DFT results

Q: What does r²SCAN+U give for Sr<sub>3</sub>Sn<sub>2</sub>MoO<sub>9</sub> (space group C2/m)?
A: The mean atoms-in-molecules (AIM) basin volume for Sr is 16.5 Å3, the mean atoms-in-molecules (AIM) basin volume for Sn is 9.2 Å3, the mean atoms-in-molecules (AIM) basin volume for Mo is 10.2 Å3 and the mean atoms-in-molecules (AIM) basin volume for O is 13.4 Å3.

Q: What does r²SCAN give for K3InC12O12F18 (space group P-3)?
A: The mean atoms-in-molecules (AIM) basin volume for K is 20.7 Å3, the mean atoms-in-molecules (AIM) basin volume for In is 11.9 Å3, the mean atoms-in-molecules (AIM) basin volume for C is 4.0 Å3, the mean atoms-in-molecules (AIM) basin volume for O is 17.4 Å3 and the mean atoms-in-molecules (AIM) basin volume for F is 15.7 Å3.

Q: What does r²SCAN+rVV10 give for Y3Ag4ScS8 (space group R-3m)?
A: The mean atoms-in-molecules (AIM) basin volume for Ag is 18.5 Å3, the mean atoms-in-molecules (AIM) basin volume for Y is 14.1 Å3, the mean atoms-in-molecules (AIM) basin volume for Sc is 10.5 Å3 and the mean atoms-in-molecules (AIM) basin volume for S is 25.4 Å3.

Task: estimate the r²SCAN result for Zr6Fe7 (space group R-3m).
Answer: mean atoms-in-molecules (AIM) basin volume for Zr 16.7 Å3 and mean atoms-in-molecules (AIM) basin volume for Fe 16.1 Å3